PBEsol ΔSCF on r2SCAN+rVV10 geometries gives a C atom (in C10H30N5Ta; bonded to 3 H and N; one of 10 alike) of reacted Ta(NMe2)5 (split into C8H24N4Ta (on Hf and O) and C2H6N (on Hf)) on clean (001)-oriented monoclinic HfO2 surface (surface coverage 0.95 nm⁻²) (remark: its lab check passed, but had no case like this; the surface is metastable, as it has a lower form; includes a rearrangement of the slab; other products may be lower) an E_B(C 1s) (adsorbate-free surface E_vac = 0, calibrated to one experimental line) of 290.55 eV.

PBEsol ΔSCF on r2SCAN+rVV10 geometries gives a C atom (in C5H7O2; bonded to 3 H and C; one of 2 alike) of reacted acetylacetone (enol) (split into C5H7O2 (on Al) and H (on O)) on clean surface of Al2O3 in the amorphous phase (surface coverage 0.90 nm⁻²) (remark: one small patch, and a learned potential made the glass; other products may be lower) an E_B(C 1s) (adsorbate-free surface E_vac = 0, calibrated to one experimental line) of 291.16 eV.

r2SCAN ΔSCF on r2SCAN+rVV10 geometries predicts that a C atom (in C2H6OSSb; bonded to 2 H, O and C) of the adsorbed product of the step O-Sb(OEt)2* + H2S → O-Sb(OEt)(SH)* + EtOH (earlier: Sb(OEt)3 binds at O-H and loses OEt as EtOH) on silanol-terminated SiO2 (α-cristobalite, (101) face) with 4.9 single ≡Si–OH sites per nm² (surface coverage 0.61 nm⁻²) (remark: its lab check passed, but had no case like this; the product may have lower forms; less sure, as electrons probably drifted into a level that the hole pulls down) has an E_B(C 1s) (adsorbate-free surface E_vac = 0, calibrated to one experimental line) of 292.01 eV.

r2SCAN ΔSCF on r2SCAN+rVV10 geometries predicts that a C atom (bonded to 3 H and O) of intact adsorbed SiMe3(OMe) on clean (-111)-oriented monoclinic ZrO2 surface (surface coverage 0.75 nm⁻²) (remark: its lab check passed, but had no case like this; at best metastable, as a reacted form is lower) has an E_B(C 1s) (adsorbate-free surface E_vac = 0, calibrated to one experimental line) of 291.91 eV.

r2SCAN ΔSCF on r2SCAN+rVV10 geometries predicts that a C atom (bonded to N and 3 C; one of 2 alike) of intact adsorbed W(NtBu)2(NMe2)2 on bare (111)-oriented iridium surface (surface coverage 0.63 nm⁻²) (remark: its lab check passed, but had no case like this; a charge-transfer final state, so the main line may lie higher) has a C 1s binding energy (referenced to the Fermi level, calibrated to one measured line) of 286.10 eV.

RPBE ΔSCF on r2SCAN+rVV10 geometries gives a C atom (bonded to 2 O and C, and to Co of the surface) of intact adsorbed CF3COOH on bare Co(0001) (coverage 1.19 per nm²) (remark: its lab check passed, but had no case like this) a C 1s binding energy (referenced to the Fermi level, calibrated to one measured line) of 286.43 eV.

RPBE ΔSCF on r2SCAN+rVV10 geometries predicts that a C atom (bonded to F, and to 2 Si and 2 Ti of the surface) of intact adsorbed CF on pristine C54 TiSi2(001) (surface coverage 0.64 nm⁻²) (remark: its lab check passed, but had no case like this; the thin slab distorts; the surface is metastable, as it has a lower form; at best metastable, as a reacted form is lower) has a C 1s binding energy (referenced to the Fermi level, calibrated to one measured line) of 284.74 eV.

PBEsol ΔSCF on r2SCAN+rVV10 geometries predicts that a C atom (bonded to O and Co, and to Co of the surface) of intact adsorbed Co2(CO)8 on clean Si-Co-Si trilayer-terminated CoSi2(111) (surface coverage 0.91 nm⁻²) (remark: its lab check passed, but had no case like this; at best metastable, as a reacted form is lower) has a C 1s binding energy (referenced to the Fermi level, calibrated to one measured line) of 285.20 eV.

HSE06 ΔSCF on r2SCAN+rVV10 geometries predicts that a C atom (in C5H2F6O2; bonded to 3 F and C; C-F 1.34 Å, C-C 1.52 Å) of reacted hexafluoroacetylacetone (enol) (inserted into a surface Si-Si bond) on dimerized Si(100) (2×1) with a monolayer of F, one on each dimer atom (surface coverage 0.85 nm⁻²) (remark: its lab check passed, but had no case like this; other products may be lower) has an E_B(C 1s) (adsorbate-free surface E_vac = 0, calibrated to one experimental line) of 298.02 eV.

HSE06 ΔSCF on r2SCAN+rVV10 geometries gives a C atom (in C8H20N2OTa; bonded to 2 H, N and C; C-N 1.47 Å, C-C 1.52 Å) of the adsorbed product of the step O-Ta(NtBu)(NEt2)2* + H2O → O-Ta(NtBu)(NEt2)(OH)* + HNEt2 (earlier: Ta(NtBu)(NEt2)3 binds at O-H and loses NEt2 as HNEt2) on amorphous Ta2O5 surface at a coverage of 4.7 OH per nm² (surface coverage 0.79 nm⁻²) (remark: its lab check passed, but had no case like this; one small patch, and a learned potential made the glass; the surface is metastable, as it has a lower form; the product may have lower forms) an E_B(C 1s) (adsorbate-free surface E_vac = 0, calibrated to one experimental line) of 290.84 eV.

HSE06 ΔSCF on r2SCAN+rVV10 geometries predicts that a C atom (in C2H5; bonded to 3 H and C) of the adsorbed product of the step ZnEt2 → ZnEt* + Et* on bare rutile TiO2(110) (coverage 0.87 per nm²) (remark: its lab check passed, but had no case like this; the product may have lower forms) has an E_B(C 1s) (adsorbate-free surface E_vac = 0, calibrated to one experimental line) of 289.97 eV.

HSE06 ΔSCF on r2SCAN+rVV10 geometries gives a C atom (in C6H18N3Ti; bonded to 3 H and N; one of 6 alike) of the adsorbed product of the step O-H* + Ti(NMe2)4 → O-Ti(NMe2)3* + HNMe2 on AlN(10-10) surface with every topmost Al capped by one OH and every topmost N by one H (surface coverage 1.08 nm⁻²) (remark: its lab check passed, but had no case like this; the surface is metastable, as it has a lower form; the product may have lower forms) an E_B(C 1s) (adsorbate-free surface E_vac = 0, calibrated to one experimental line) of 290.70 eV.

HSE06 ΔSCF on r2SCAN+rVV10 geometries gives a C atom (in C5H7O2; bonded to 3 H and C; one of 2 alike) of reacted acetylacetone (enol) (split into C5H7O2 (on Y) and H (on O)) on Y2O3(111) (bixbyite, hydroxylated, bridging OH: 3.1 nm⁻²) (surface coverage 0.52 nm⁻²) (remark: its lab check passed, but had no case like this; other products may be lower) an E_B(C 1s) (adsorbate-free surface E_vac = 0, calibrated to one experimental line) of 289.59 eV.

PBEsol ΔSCF on r2SCAN+rVV10 geometries gives a C atom (bonded to 3 H and N; C-N 1.46 Å) of intact adsorbed Hf(NEtMe)4 on Ru(0001) with a quarter monolayer of atomic oxygen adsorbed at hcp hollows in a (2×2) arrangement (surface coverage 0.57 nm⁻²) (remark: its lab check passed, but had no case like this; the hole is probably overscreened in this small cell; a charge-transfer final state, so the main line may lie higher) a C 1s binding energy (referenced to the Fermi level, calibrated to one measured line) of 286.25 eV.

r2SCAN ΔSCF on r2SCAN+rVV10 geometries predicts that a C atom (in C2H6N; bonded to 3 H and N; one of 4 alike) of the adsorbed product of the step Ti(NMe2)3* → Ti(NMe2)2* + NMe2* (earlier: Ti(NMe2)4 dissociates at its bond to NMe2) on bare (111)-oriented copper surface (surface coverage 1.14 nm⁻²) (remark: its lab check passed, but had no case like this; the product may have lower forms) has a C 1s binding energy (referenced to the Fermi level, calibrated to one measured line) of 285.18 eV.

HSE06 ΔSCF on r2SCAN+rVV10 geometries gives a C atom (in C12H33HfN4; bonded to 2 H, N and C; C-N 1.49 Å, C-C 1.52 Å; one of 2 alike) of reacted Hf(NEtMe)4 (turned into C12H33HfN4 (with H from the slab, on O)) on In2O3(111) (bixbyite, hydroxylated, bridging OH: 3.4 nm⁻²) (surface coverage 0.56 nm⁻²) (remark: its lab check passed, but had no case like this; other products may be lower) an E_B(C 1s) (adsorbate-free surface E_vac = 0, calibrated to one experimental line) of 290.44 eV.

r2SCAN ΔSCF on r2SCAN+rVV10 geometries predicts that a C atom (bonded to H, 2 C and Ru; C-C 1.42 to 1.43 Å, C-Ru 2.30 Å; one of 5 alike) of intact adsorbed RuCp2 on bare, unpassivated (110) RuAl (surface coverage 1.00 nm⁻²) (remark: its lab check passed, but had no case like this; partly dissociated, with a bond stretched by over 18%; at best metastable, as a reacted form is lower) has a C 1s binding energy (referenced to the Fermi level, calibrated to one measured line) of 284.64 eV.

RPBE ΔSCF on r2SCAN+rVV10 geometries predicts that a C atom (in C2H5; bonded to 2 H and C, and to Pt of the surface; one of 2 alike) of the adsorbed product of the step ZnEt* → Zn* + Et* (earlier: ZnEt2 dissociates at its bond to Et) on bare (111)-oriented platinum surface (surface coverage 0.94 nm⁻²) (remark: its lab check passed, but had no case like this; the program warned about the relaxation's electronic state; the product may have lower forms) has a C 1s binding energy (referenced to the Fermi level, calibrated to one measured line) of 283.29 eV.

PBEsol ΔSCF on r2SCAN+rVV10 geometries predicts that a C atom (bonded to O and 3 C; C-O 1.42 Å, C-C 1.53 Å) of intact adsorbed Hf(OtBu)4 on bare (110)-oriented molybdenum surface (surface coverage 0.65 nm⁻²) (remark: its lab check passed, but had no case like this; the hole is probably overscreened in this small cell; a charge-transfer final state, so the main line may lie higher) has a C 1s binding energy (referenced to the Fermi level, calibrated to one measured line) of 286.92 eV.

r2SCAN ΔSCF on r2SCAN+rVV10 geometries predicts that a C atom (in CH3; bonded to 3 H, and to Si of the surface) of reacted HfCp2Me2 (split into C11H13FHf (with F from the slab, with no bond to the surface) and CH3 (on Si)) on β-Si3N4(0001) with 6.0 F and 6.0 NH per nm² (coverage 0.67 per nm²) (remark: its lab check passed, but had no case like this; other products may be lower) has an E_B(C 1s) (adsorbate-free surface E_vac = 0, calibrated to one experimental line) of 289.37 eV.

r2SCAN ΔSCF on r2SCAN+rVV10 geometries predicts that a C atom (bonded to H and 2 C; one of 3 alike) of intact adsorbed pyridine on bare, unpassivated (110) In0.5Ga0.5As (surface coverage 0.69 nm⁻²) (remark: its lab check passed, but had no case like this; the alloy is an ordered stand-in; less sure, as electrons probably drifted into a level that the hole pulls down) has an E_B(C 1s) (adsorbate-free surface E_vac = 0, calibrated to one experimental line) of 290.31 eV.

RPBE ΔSCF on r2SCAN+rVV10 geometries predicts that a C atom (in C4H12NSi; bonded to 3 H and Si) of reacted SiMe2(NMe2)2 (split into C4H12NSi (on Ta) and C2H6N (on Ta)) on bare θ-TaN(0001), ending in Ta (surface coverage 1.12 nm⁻²) (remark: its lab check passed, but had no case like this; the surface is metastable, as it has a lower form; other products may be lower; the hole is probably overscreened in this small cell) has a C 1s binding energy (referenced to the Fermi level, calibrated to one measured line) of 284.43 eV.

HSE06 ΔSCF on r2SCAN+rVV10 geometries gives a C atom (in C3H9Si; bonded to 3 H and Si; C-Si 1.86 Å; one of 2 alike) of reacted SiMe3Cl (split into C3H9Si (on O) and Cl (on Zn)) on bare (10-10) facet of hexagonal wurtzite ZnO (surface coverage 0.75 nm⁻²) (remark: its lab check passed, but had no case like this; other products may be lower) an E_B(C 1s) (adsorbate-free surface E_vac = 0, calibrated to one experimental line) of 289.17 eV.

r2SCAN ΔSCF on r2SCAN+rVV10 geometries gives a C atom (bonded to 3 H and Al, and to W of the surface; one of 3 alike) of intact adsorbed AlMe3 on bare W(110) (coverage 0.88 per nm²) (remark: its lab check passed, but had no case like this; at best metastable, as a reacted form is lower) a C 1s binding energy (referenced to the Fermi level, calibrated to one measured line) of 283.36 eV.